{"formula": "Zr5Sn3", "sg": "P6_3/mcm", "case": "r2SCAN-relaxed structure", "xc": "r²SCAN + Boltzmann transport with a constant mean free path", "remark": "this method missed its lab check; a component's sign depends on the scattering that is assumed", "low-field Hall coefficient R0 for H ∥ a at T = 295 K [×10⁻¹⁰ m³/C]": -1.14, "low-field ordinary Hall coeff. (295 K, B ∥ c, n-type negative) [×10⁻¹⁰ m³/C]": 10.8, "directionally averaged low-field Hall coefficient R0 at T = 295 K [×10⁻¹⁰ m³/C]": 2.85}
{"formula": "clean Ru(0001)", "case": "reaction C2F3O2* → C2F3O* + O* at a full inhibitor layer of CF3COOH (bound by CF3COOH → C2O2F3* + ½ H2; 6.3 per nm²), cell footprint 1.57 nm²", "xc": "transition-state theory on rev-vdW-DF2//r²SCAN+rVV10", "remark": "r2SCAN+rVV10 missed its lab check on layers' densities and losses; the products may lie far above their lowest places", "decadic logarithm of the reverse reaction rate constant, k in s⁻¹, at 250 °C": 9.8}